Calculated properties

Compound; Symmetry; Theory; Result
Ca2MgGe2O7; P-421m; r2SCAN+SOC; r²SCAN energy gap with spin-orbit interaction 4.31 eV
TiCo4Ir; F-43m, #216; r²SCAN; V/N 12.1 A^3/atom
CoPt9Sn2; P4/mmm, #123; r²SCAN; enthalpy of formation -0.29 eV/atom
Nd3FeO6; Cmc21, #36; r2SCAN+U; "net non-4f magnetic moment 5 μB per formula unit; magnetisation excluding the 4f contribution 0.39 T"